Calculations on hexagonal N7Si4SrYb [P63mc] with DFT (r2SCAN) yield a 5d-projected electron count per Yb site in the occupied bands of 1.4, a centre of gravity of the occupied Yb 5d states with respect to the top of the valence band of -3.30 eV, a 4f-projected electron count per Yb site in the occupied bands of 13.1, a centre of gravity of the occupied Yb 4f states with respect to the top of the valence band of -1.64 eV, a 3p-projected electron count per Si site in the occupied bands of 1.1 and a centre of gravity of the occupied Si 3p states with respect to the top of the valence band of -5.09 eV.

Calculations on C49 Si2Zr with DFT (r2SCAN) yield a 4d-projected electron count per Zr site in the occupied bands of 3.4, an E_F-referenced center of mass of the occupied Zr 4d partial DOS of -3.09 eV, a 3p-projected electron count per Si site in the occupied bands of 2.8 and an E_F-referenced center of mass of the occupied Si 3p partial DOS of -4.06 eV.

With r2SCAN+rVV10, we obtain for monoclinic I4LiPbTl [P21/m] a 5p-projected electron count per I site in the occupied bands of 5.4 and a centre of gravity of the occupied I 5p states with respect to the top of the valence band of -1.31 eV.

With r2SCAN+U, we obtain for MgV3O8 [P21/c] a 3d-projected electron count per V site in the occupied bands of 2.9, a centre of gravity of the occupied V 3d states with respect to the top of the valence band of -4.34 eV, a 2p-projected electron count per O site in the occupied bands of 4.8 and a centre of gravity of the occupied O 2p states with respect to the top of the valence band of -3.68 eV.

Calculations on tetragonal Cu2Pd9W [P4/mmm] with DFT (r2SCAN) yield a 5d-projected electron count per W site in the occupied bands of 4.7, an E_F-referenced center of mass of the occupied W 5d partial DOS of -3.56 eV, a 4d-projected electron count per Pd site in the occupied bands of 9.3, an E_F-referenced center of mass of the occupied Pd 4d partial DOS of -2.95 eV, a 3d-projected electron count per Cu site in the occupied bands of 9.8 and an E_F-referenced center of mass of the occupied Cu 3d partial DOS of -2.02 eV.

With r2SCAN+U, we obtain for BaYbCo4O7 [Cc] a 3d-projected electron count per Co site in the occupied bands of 7.1, a centre of gravity of the occupied Co 3d states with respect to the top of the valence band of -3.29 eV, a 2p-projected electron count per O site in the occupied bands of 5.2 and a centre of gravity of the occupied O 2p states with respect to the top of the valence band of -3.33 eV.

With DFT (r2SCAN), we obtain for CaBiSbO6 [P-31c] a 6s-projected electron count per Bi site in the occupied bands of 1.0, a centre of gravity of the occupied Bi 6s states with respect to the top of the valence band of -8.56 eV, a 6p-projected electron count per Bi site in the occupied bands of 1.1, a centre of gravity of the occupied Bi 6p states with respect to the top of the valence band of -3.64 eV, a 5s-projected electron count per Sb site in the occupied bands of 0.7 and a centre of gravity of the occupied Sb 5s states with respect to the top of the valence band of -7.20 eV.

With DFT (r2SCAN), we obtain for tetragonal AsNi5Sn [P4/mmm] a 3d-projected electron count per Ni site in the occupied bands of 8.9, an E_F-referenced center of mass of the occupied Ni 3d partial DOS of -2.11 eV, a 5s-projected electron count per Sn site in the occupied bands of 1.4, an E_F-referenced center of mass of the occupied Sn 5s partial DOS of -9.02 eV, a 5p-projected electron count per Sn site in the occupied bands of 3.1 and an E_F-referenced center of mass of the occupied Sn 5p partial DOS of -4.62 eV.

Calculations on monoclinic Ag3BrCl3 [P21/m] with r2SCAN+rVV10 yield a 4d-projected electron count per Ag site in the occupied bands of 9.8, an E_F-referenced center of mass of the occupied Ag 4d partial DOS of -2.74 eV, a 4p-projected electron count per Br site in the occupied bands of 5.4, an E_F-referenced center of mass of the occupied Br 4p partial DOS of -2.13 eV, a 3p-projected electron count per Cl site in the occupied bands of 5.5 and an E_F-referenced center of mass of the occupied Cl 3p partial DOS of -3.26 eV.

With DFT (r2SCAN), we obtain for monoclinic Ag3Mg4Zn2 [C2/m] a 4d-projected electron count per Ag site in the occupied bands of 9.9, an E_F-referenced center of mass of the occupied Ag 4d partial DOS of -5.38 eV, a 3d-projected electron count per Zn site in the occupied bands of 10 and an E_F-referenced center of mass of the occupied Zn 3d partial DOS of -7.72 eV.

Calculations on orthorhombic InO4Ta [Cmmm] with DFT (r2SCAN) yield a 2p-projected electron count per O site in the occupied bands of 4.9 and a centre of gravity of the occupied O 2p states with respect to the top of the valence band of -2.44 eV.

Calculations on monoclinic Ag2MnS3 [Cc] with DFT (r2SCAN) yield a 4d-projected electron count per Ag site in the occupied bands of 9.7, an E_F-referenced center of mass of the occupied Ag 4d partial DOS of -3.65 eV, a 3d-projected electron count per Mn site in the occupied bands of 5.3, an E_F-referenced center of mass of the occupied Mn 3d partial DOS of -3.07 eV, a 3p-projected electron count per S site in the occupied bands of 4.8 and an E_F-referenced center of mass of the occupied S 3p partial DOS of -3.22 eV.

Calculations on monoclinic Co7Fe2Ni [C2/m] with DFT (r2SCAN) yield a 3d-projected electron count per Fe site in the occupied bands of 6.7, an E_F-referenced center of mass of the occupied Fe 3d partial DOS of -2.99 eV, a 3d-projected electron count per Co site in the occupied bands of 7.8, an E_F-referenced center of mass of the occupied Co 3d partial DOS of -2.90 eV, a 3d-projected electron count per Ni site in the occupied bands of 8.8 and an E_F-referenced center of mass of the occupied Ni 3d partial DOS of -2.58 eV.

With DFT (r2SCAN), we obtain for cubic B6Ga3Ni20 [Fm-3m] a 2p-projected electron count per B site in the occupied bands of 2.8 and an E_F-referenced center of mass of the occupied B 2p partial DOS of -4.86 eV.

With DFT (r2SCAN), we obtain for Ba4ZrOs3O12 [R-3m] a 2p-projected electron count per O site in the occupied bands of 5.0 and a centre of gravity of the occupied O 2p states with respect to the top of the valence band of -4.65 eV.

With DFT (r2SCAN), we obtain for HfZr2Ni2Pt2As4 [Pm] a 5d-projected electron count per Pt site in the occupied bands of 8.8, an E_F-referenced center of mass of the occupied Pt 5d partial DOS of -4.04 eV, a 4s-projected electron count per As site in the occupied bands of 1.6, an E_F-referenced center of mass of the occupied As 4s partial DOS of -12.30 eV, a 4p-projected electron count per As site in the occupied bands of 3.7 and an E_F-referenced center of mass of the occupied As 4p partial DOS of -4.52 eV.